Si$_{2}$H$_{6}$* dissociating to SiH$_{3}$SiH$_{2}$* + H* on Ru(10$\bar{1}$5) at 2.4 Me-amd/nm², 1.69 nm² cell, Me-amd: N,N'-dimethylacetamidinate | harmonic transition-state theory on optB88-vdW//rev-vdW-DF2 (remark: the same calculation in rev-vdW-DF2 missed its lab check on clean surfaces' barriers; an adsorbate has partly split; an adsorbed state may be short-lived) | lg(k$_{rev}$/s⁻¹) at 300 °C, site-normalised, unit coverages 8.2
the reaction SiH2I2* → SiH2I* + I* on Ni/Si-terminated NiSi(111) precovered with 2.6 PF3 per nm², 1.16 nm² cell | harmonic transition-state theory on RPBE//rev-vdW-DF2 (remark: the layer rearranges into a higher form than its reference, and a lower one may exist) | lg(k$_{rev}$/s⁻¹) at 300 °C, site-normalised, unit coverages -1.4
reaction SiI* + H* → HI* + Si* on Si-terminated NiSi2(111) precovered with 15.6 Si per nm², 1.15 nm² cell | harmonic transition-state theory on r2SCAN+rVV10//rev-vdW-DF2 (remark: the same calculation in rev-vdW-DF2 missed its lab check on clean surfaces' barriers; an adsorbed state may be short-lived; the surface itself rearranges; no saddle, and the path may rise further) | lg(k$_{rev}$/s⁻¹) at 300 °C, site-normalised, unit coverages 9.1
HI dissociation (HI* → H* + I*) on TaSi$_{2}$(10$\bar{1}$2), Si terminated, at an I precoverage of 6.5 per nm², 1.53 nm² cell | harmonic transition-state theory on optB88-vdW//rev-vdW-DF2 (remark: the same calculation in rev-vdW-DF2 missed its lab check on clean surfaces' barriers; the surface itself rearranges; the barrier may be too high, as the path starts above the reactants' lowest state; the layer rearranges into a higher form than its reference, and a lower one may exist; the search may have missed a lower arrangement of the layer) | lg(k$_{rev}$/s⁻¹) at 300 °C, site-normalised, unit coverages 5.7
reaction Mo((CH3)3CN)2Cl* + Al(CH3)3Cl* → Mo((CH3)3CN)2(CH3)Cl* + Al(CH3)2Cl* on Mo(110) | harmonic transition-state theory on optB88-vdW//rev-vdW-DF2 (remark: the same calculation in rev-vdW-DF2 missed its lab check on barriers; a ligand is bound by another atom than usual; the path may rise further; only an estimate, as no saddle converged; further bonds break past the saddle) | lg(k$_{rev}$/s⁻¹) at 300 °C, site-normalised, unit coverages 1.8
SiH$_{4}$* dissociating to SiH$_{3}$* + H* on Rh(111) at 2.5 Me-amd/nm², 1.57 nm² cell, Me-amd: N,N'-dimethylacetamidinate | harmonic transition-state theory on RPBE//rev-vdW-DF2 (remark: a bond is so stretched that an adsorbate may be little more than its pieces; the path may rise further; only an estimate, as no saddle converged) | lg(k$_{rev}$/s⁻¹) at 300 °C, site-normalised, unit coverages -7.6
dissociation of adsorbed AlI into adsorbed Al and I on Al/Co-terminated CoAl(110) precovered with 5.5 P per nm², 0.91 nm² cell | harmonic transition-state theory on rev-vdW-DF2 (remark: this method missed its lab check on clean surfaces' barriers) | lg(k$_{rev}$/s⁻¹) at 300 °C, site-normalised, unit coverages 9.1 | log10 of the probability of reaction per surface impingement from the gas at 300 °C 0.0
reaction Ir(CH2CHCHCH2)(Cp)* + O* → Ir(cyclo[CCHCHCHCH])(CH2CHCHCH2)* + OH* on Ir(211) | harmonic transition-state theory on RPBE//rev-vdW-DF2 (remark: an adsorbate's ring lies on the surface, and has nearly left its metal; the barrier may be far too high, as the path may not begin at the reactant's lowest pose) | lg(k$_{rev}$/s⁻¹) at 300 °C, site-normalised, unit coverages -11.4
SiH$_{3}$CH$_{3}$* dissociation to CH$_{3}$* and SiH$_{3}$* on Si-precovered, Si-terminated NbSi$_{2}$(10$\bar{1}$2) (13.7 added atoms/nm²), 1.53 nm² cell | harmonic transition-state theory on optB88-vdW//rev-vdW-DF2 (remark: the same calculation in rev-vdW-DF2 missed its lab check on clean surfaces' barriers; the surface itself rearranges; the layer rearranges into a higher form than its reference, and a lower one may exist; the layer has a lower arrangement that the search missed) | lg(k$_{rev}$/s⁻¹) at 300 °C, site-normalised, unit coverages -11.5
the reaction Ti(CH3)2Cp2* → Ti(CH3)Cp2* + CH3* on Si/Ti-terminated C54-TiSi2(131) (axes a < b < c) | harmonic transition-state theory on RPBE//rev-vdW-DF2 (remark: an adsorbate's ring lies on the surface, and has nearly left its metal; the barrier may be too low, as DFT didn't follow the whole path) | lg(k$_{rev}$/s⁻¹) at 300 °C, site-normalised, unit coverages 9.6
the reaction MoCp2* → Mo(cyclo[CCHCHCHCH])(Cp)* + H* on Si-terminated tetragonal MoSi2(112) | harmonic transition-state theory on optB88-vdW//rev-vdW-DF2 (remark: the same calculation in rev-vdW-DF2 missed its lab check on barriers; an adsorbate's ring lies on the surface, and has nearly left its metal; the barrier may be too low, as DFT didn't follow the whole path) | lg(k$_{rev}$/s⁻¹) at 300 °C, site-normalised, unit coverages -6.4
reaction Al(EtCp)(CH3)2* → Al(CH3)2* + (EtCp)* on Al/Ru-terminated RuAl(110) | harmonic transition-state theory on r2SCAN+rVV10//rev-vdW-DF2 (remark: the same calculation in rev-vdW-DF2 missed its lab check on barriers; the slab's lower magnetic state isn't used; further bonds break past the saddle) | lg(k$_{rev}$/s⁻¹) at 300 °C, site-normalised, unit coverages 7.2 | log10 of the probability of reaction per surface impingement from the gas at 300 °C 0.0
the reaction Mo(NH3)I2* → Mo(NH2)I2* + H* on Mo/N-terminated β-Mo2N(001) | harmonic transition-state theory on optB88-vdW//rev-vdW-DF2 (remark: the same calculation in rev-vdW-DF2 missed its lab check on barriers; the program warned about an electronic state; the barrier may be too low, as DFT didn't follow the whole path) | lg(k$_{rev}$/s⁻¹) at 300 °C, site-normalised, unit coverages -2.0
the reaction SiH3Cl* → SiH2Cl* + H* on Co/Si-terminated CoSi(100) precovered with 1.9 (Cp) per nm², 1.56 nm² cell | harmonic transition-state theory on optB88-vdW//rev-vdW-DF2 (remark: the same calculation in rev-vdW-DF2 missed its lab check on clean surfaces' barriers) | lg(k$_{rev}$/s⁻¹) at 300 °C, site-normalised, unit coverages 8.6 | log10 of the reactive sticking coefficient at 300 °C, neglecting site blocking by the layer 0.0
reaction PtF$_{6}$* + Zn* → PtF$_{5}$* + ZnF* on the Pt(111) surface | harmonic transition-state theory on rev-vdW-DF2 (remark: this method missed its lab check on barriers; a lower minimum than the products' lies just after the saddle; no saddle was found on the path) | lg(k$_{rev}$/s⁻¹) at 300 °C, site-normalised, unit coverages -0.9
CH$_{3}$CCHCCH$_{3}$* → CH$_{3}$CCHCCH$_{2}$* + H* step on a θ-CuAl$_{2}$(101) slab with mixed Al/Cu termination | harmonic transition-state theory on RPBE//rev-vdW-DF2 | lg(k$_{rev}$/s⁻¹) at 300 °C, site-normalised, unit coverages 5.4